| crystal | symmetry | system | functional | remark | result |
|---|---|---|---|---|---|
| ordered Sr0.5Ca1.5CoAgN | Fmmm, no. 69 | - | DFT-r2SCAN | doubtful | DOS within ~0.2 eV of EF 0.469 states/eV per atom |
| Ti-Co-Al compound TiCo2Al2 | R3m, no. 160 | -1% uniaxial deformation along [0001] | DFT-r2SCAN | - | DOS within ~0.2 eV of EF 0.852 states/eV per atom; electron spin polarization in an energy window around EF -35.06 %; largest local spin magnetic moment μ_spin 1.045 μB |
| zirconium cobalt arsenide (ZrCo2As2) | P-3m1, no. 164 | lattice parameters set to ZrCo2P2 values | revTPSS | - | DOS within ~0.2 eV of EF 0.818 states/eV per atom |
| InGa4P2Sb3 | Imm2 | - | DFT-PBEsol | - | DOS within ~0.2 eV of EF 0.043 states/eV per atom |
| Ca2W2N5 | C2/m | +1.5% shear strain between [010] and [001] | vdW-DF-cx | - | DOS within ~0.2 eV of EF 0.181 states/eV per atom |
| SrPtCuGe2 | I-4m2 | - | vdW-DF-cx | - | DOS within ~0.2 eV of EF 0.487 states/eV per atom |
| FePt6Ag | P4/mmm | - | DFT-PBEsol | - | DOS within ~0.2 eV of EF 0.930 states/eV per atom; electron spin polarization in an energy window around EF -7.41 %; largest local spin magnetic moment μ_spin 3.185 μB; orbital part of the moment on the most strongly magnetic element 0.053 μB |
| TaW3Ir2 | Cmmm | on the lattice of TaW3Cu2 | DFT-r2SCAN | - | DOS within ~0.2 eV of EF 0.596 states/eV per atom |
| Ca-La-Zn compound CaLaZn | I4mm, no. 107 | - | PBEsol+D3 | - | DOS within ~0.2 eV of EF 0.891 states/eV per atom; Fermi-surface average of vF 2.691 10⁵ m/s |
| Co-Cu-Al compound Co2Cu4Al | C2/m, no. 12 | - | GAM | - | DOS within ~0.2 eV of EF 0.772 states/eV per atom; electron spin polarization in an energy window around EF -57.55 %; largest local spin magnetic moment μ_spin 1.504 μB |
| Sn2GeN | P6_3/mmc, no. 194 | - | LAK | - | DOS within ~0.2 eV of EF 0.337 states/eV per atom |
| nickel silver arsenide (NiAgAs) | F-43m, no. 216 | - | mBEEF | - | DOS within ~0.2 eV of EF 0.593 states/eV per atom; Fermi-surface average of vF 6.222 10⁵ m/s |